{"compound": "anatase-phase TiO2 with 2 Sc substituted for Ti and 1 O atom removed in a cell of 8 formula units", "system": "lowest arrangement found, stress-free, space group P1, the ideal anatase cell's axes a ≤ b", "method": "PBEsol on r2SCAN+rVV10 geometries", "remark": "not checked against measurements; the anatase cell is probably only metastable; the anatase cell is partly reconstructed", "mean Born effective charge of Ti along a [e]": 5.15, "mean Born effective charge of Ti along b [e]": 4.82, "mean Born effective charge of Ti along c [e]": 5.00, "mean Born effective charge of Sc along a [e]": 4.36, "mean Born effective charge of Sc along b [e]": 4.11, "mean Born effective charge of Sc along c [e]": 4.52}
{"compound": "a-Al2O3/a-InGa3Zn2O8 interface with a nearby oxygen vacancy", "system": "2.4 Å into the amorphous InGa3Zn2O8 from interface 1, at a site bonded to 2 Ga + 2 Zn", "method": "HSE06", "remark": "one site in one model; a metastable level; the glass itself may hold the carrier; includes a wider rearrangement of the stack; not converged with the cell's size; this method missed its lab check; includes rebonding", "vertical level above valence band of amorphous InGa3Zn2O8 (charge +1 to 0) [eV]": 3.68, "relaxation energy after the vertical transition (charge +1 to 0) [eV]": 1.32, "vertical level above valence band of amorphous InGa3Zn2O8 (charge 0 to +1) [eV]": 0.69, "relaxation energy after the vertical transition (charge 0 to +1) [eV]": 1.67, "mass-weighted displacement ΔQ between the charge states (+1/0) [amu^½ Å]": 31.5}
{"compound": "gas-phase dissociative electron attachment e⁻ + MoO2Me → MoO2 + CH3⁻", "method": "CCSD(T)//ωB97X-D3(BJ)", "remark": "not checked against measurements; some of this molecule's thresholds have a large triples correction", "thermochemical threshold energy at 0 K [eV]": 2.97}
{"compound": "conversion of MoO2(NH)Cl2* and H* to MoO2(NH)Cl* and HCl* on the mixed Mo–N termination of β-Mo2N(001)", "method": "r2SCAN+rVV10//rev-vdW-DF2", "remark": "this method puts whole depositions too far uphill; the program warned about an electronic state", "reaction energy (each species adsorbed separately) [eV]": 0.78}
{"compound": "gaseous (CF3)2CO", "system": "name: hexafluoroacetone", "method": "CCSD(T)//ωB97X-D3(BJ)", "vertical ionization energy [eV]": 12.06, "adiabatic ionization energy [eV]": 11.41, "adiabatic electron affinity [eV]": 1.29}
{"compound": "hexagonal GeO2", "system": "P replacing Ge, in its lowest form at each charge", "method": "HSE06", "remark": "not checked against measurements", "change in formation energy at a hydrostatic volume change of -1.5% (charge +1, Fermi level at the valence band top) [meV]": -41, "change in formation energy at a hydrostatic volume change of +1.5% (charge +1, Fermi level at the valence band top) [meV]": 42, "change in formation energy at -2% biaxial strain in the (001) plane (charge +1, Fermi level at the valence band top) [meV]": -60, "change in formation energy at +2% biaxial strain in the (001) plane (charge +1, Fermi level at the valence band top) [meV]": 88, "change in formation energy at -1% strain under uniaxial stress along [100] in the most favourable orientation (charge +1, Fermi level at the valence band top) [meV]": -22, "change in formation energy at +1% strain under uniaxial stress along [100] in the most favourable orientation (charge +1, Fermi level at the valence band top) [meV]": 2}
{"compound": "(101)-oriented alpha-cristobalite SiO2 with 4.9 Q3 Si-OH surface sites per nm²", "system": "band of the symmetric C-H stretch of CH3 bonded to C (one mode per cell) at the reacting site after the step O-H* + Si(nPr)(OMe)3 → O-Si(nPr)(OMe)2* + MeOH, 1.6 nm² cell", "method": "r2SCAN+rVV10", "remark": "the product may have lower forms", "mean length of the stretching bonds [Å]": 1.095, "Cartesian force constant between the bond's two atoms (along the bond) [eV/Å²]": 29.4}
{"compound": "gaseous ZrCl3", "system": "name: zirconium trichloride", "method": "ωB97M-V without VV10//ωB97X-D3(BJ)", "dipole moment [D]": 0.01}
{"compound": "the aqueous cleavage of the Si-N bond of Si(NH2)2F-NHSiH3 (a cluster model of silicon nitride) by OH⁻", "system": "3 further explicit waters, etchant at 1 mol/L, associative path", "method": "ωB97M-V/SMD//B3LYP-D4", "remark": "this method missed its lab check", "Gibbs energy of the product complex relative to the separated reactants (25 °C) [kJ/mol]": -26.7}
{"compound": "vacuum-separated ZrO2 (100) slab containing 6 cation planes and constructed from the non-centrosymmetric orthorhombic structure (space group Pca2_1)", "system": "polar axis c, with 1 × (3 O replaced by 2 N) on each face per 26 Å² cell", "method": "r2SCAN+rVV10", "remark": "the same calculation in HSE06 missed its lab check; the k-mesh can miss a band edge", "ionisation energy (from the bulk band edge, face with the higher vacuum level) [eV]": 7.57, "ionisation energy (from the bulk band edge, face with the lower vacuum level) [eV]": 7.53}
{"compound": "a single Ru adatom on Ag(110)", "method": "transition-state theory on RPBE with r2SCAN+rVV10's prefactor", "remark": "the same calculation in r2SCAN+rVV10 missed its lab check on barriers; the adatom is metastable, as it's lower once it enters or rearranges the surface", "rate per path of hopping in the second easiest direction (25 °C) [s⁻¹]": 3.3e-12, "rate per path of hopping in the second easiest direction (100 °C) [s⁻¹]": 2.3e-07, "rate per path of hopping in the second easiest direction (250 °C) [s⁻¹]": 0.076, "rate per path of hopping in the second easiest direction (400 °C) [s⁻¹]": 88}
{"compound": "a 4-atom Mo cluster on monolayer MoS2", "system": "lowest form found, unreacted with the surface", "method": "r2SCAN+rVV10", "remark": "this method missed its lab check; rests on an intact structure that is metastable against reacting with the surface", "binding energy per atom against isolated adatoms (positive if bound) [eV]": 1.82, "energy to detach one atom as an isolated adatom [eV]": 3.04, "energy per atom relative to the bulk metal [eV]": 3.01, "binding energy per atom against free atoms (positive if bound) [eV]": 2.97, "energy to split into adsorbed clusters of 2 and 2 atoms [eV]": 3.65}